First-principles data

HISS run on ScTa2Ru (010) (Immm), 9.0 Å thick film finished: calculated electronic band gap = 0.00 eV
HLE17 run on Zn4Al3 (0001) (P6_3/m), 11.5 Å thick film finished: calculated electronic band gap = 0.00 eV